DFT results

## SrHfO<sub>3</sub> (#63), strontium-site ruthenium (4-fold site), substituted fraction x = 1/8
GGA-PBEsol results
total spin magnetic moment of the cell: 4 μ_B

## La2Rh4AuAs3 (P-4m2), neutral Rh interstitial, 30-atom cell, from the pure elements
r2SCAN meta-GGA results
defect formation enthalpy ΔH<sub>f</sub>: 1.6 eV

## GdVO3 (Pnma), (001) surface, 7.9 Å film
HSE06 hybrid DFT results
remark: not the ground state; doubtful
electron affinity (EA): 2.1 eV

## TiTe<sub>2</sub> (#186), neutral hydrogen interstitial, 24-atom simulation cell
r2SCAN+D3(BJ) results
density of states within about 0.4 eV of the Fermi energy: 0.428 states/eV per atom

## Pd<sub>7</sub>Cu<sub>5</sub>(100) (#12), film 10.8 angstroms in thickness
vdW-DF-cx results
E<sub>vac</sub> − E<sub>F</sub>: 5.0 eV

## AsP<sub>3</sub> (#2)
vdW-DF2 results
ΔE<sub>f</sub>: 0.0 eV per atom

## Nb2MoCo (P4/mmm), (110) surface, 6.7 Å film
PBEsol+DMFT results
highest long-lived on-site d-electron moment in the paramagnetic (PM) phase: 0.710 μ_B
largest equal-time local magnetic moment of any d shell: 1.776 μ_B
quasiparticle mass enhancement: 1.473

## brookite TiO2 (Pbca), (010) surface, 4.6 Å film
r2SCAN meta-GGA results
theoretical minimum direct energy gap: 3.832 eV
measured: bulk TiO2 (brookite, Pbca): band gap = 3.1 eV

## Sr<sub>4</sub>Au<sub>2</sub>N(100) (#139), film 10.1 angstroms in thickness
GGA-PBEsol results
mean NN distance: 2.680 angstrom
separation of the film's two opposite outermost atomic planes: 7.883 angstrom
smallest interatomic separation: 2.384 angstrom

## KIO<sub>2</sub>F<sub>2</sub>(100) (#29), film 8.3 angstroms in thickness
mBEEF results
VBM depth below vacuum: 6.9 eV

## Ruddlesden-Popper Sr2TiO4 (I4/mmm), Mo substituting for Ti, 1 in 5
GGA-PBEsol results
remark: doubtful: the moment doesn't fit the electron count, so bands are partly filled on this k-mesh
total spin magnetic moment of the cell: 1.721 μ_B
maximum spin magnetic moment on a single atom: 0.751 μ_B

## Ba3LaAg4 (P4/mmm), (110) surface, 8.3 Å film
GGA-PBEsol results
surface formation energy: 0.6 J m⁻²

## Mn<sub>2</sub>CuAs<sub>2</sub>O<sub>8</sub>(001) (#2), film 12.3 angstroms in thickness
HSE12 results
VBM depth below vacuum: 7.5 eV

## Y<sub>3</sub>Ir<sub>7</sub>B<sub>2</sub> (#12), neutral missing iridium atom (6-fold site), 36-atom simulation cell
vdW-DF-C09 results
density of states within about 0.4 eV of the Fermi energy: 0.714 states/eV per atom

## Ti<sub>2</sub>VSe<sub>6</sub> (#12), two-dimensional (2D) nanosheet, thickness 1 layer
HISS results
total magnetic moment per atom: 0.2 μ_B/atom

## Y3Rh3In2 (P63/mcm), neutral In-on-Rh antisite, 32-atom cell
HSE12s results
density of states within about 0.4 eV of the Fermi energy: 0.524 states/eV per atom

## Hg(0001) (#194), film 13.3 angstroms in thickness
HISS results
remark: doubtful
E<sub>vac</sub> − E<sub>F</sub>: 4.5 eV
measured: Hg (solid, R-3m): work function = 4.43 eV (polycrystal, 173 K)

## Pb<sub>2</sub>Sn<sub>2</sub>SeTe<sub>3</sub> (#12)
HSE06 hybrid DFT results
theoretical band gap: 0.6 eV

## MgCoF5 (C2/c), Au substituting for Mg, 1 in 8
r2SCAN meta-GGA results
remark: not the ground state
unit-cell parameter a: 8.427 angstrom
length of lattice vector b: 6.149 angstrom
c: 7.331 angstrom
mean distance between the dopant and its 5 nearest neighbours: 2.164 angstrom
relative change in mean atomic volume: 1.944 %

## RbAuBr<sub>4</sub>(001) (#14), film 4.4 angstroms in thickness
GGA-PBEsol results
VBM depth below vacuum: 6.5 eV

## VCo<sub>2</sub>Si<sub>3</sub>(11-20) (#160), film 3.7 angstroms in thickness
GGA-PBEsol results
density of states within about 0.2 eV of the Fermi energy: 0.850 states/eV per atom

## In<sub>5</sub>N<sub>4</sub>P (#160)
PET-OMAD-S (machine-learned potential) results
remark: without LO-TO splitting
maximum zone-center phonon frequency (no LO-TO splitting): 562 cm^-1

## Al3InSe4 (Cm)
PET-OMat-S (machine-learned potential) results
remark: doubtful: it includes the strain energy of another functional's geometry
ΔE<sub>f</sub>: -0.6 eV per atom

## MnFe<sub>4</sub>Co (#156)
r2SCAN meta-GGA results
unit-cell parameter a: 2.438 angstrom
c: 11.61 angstrom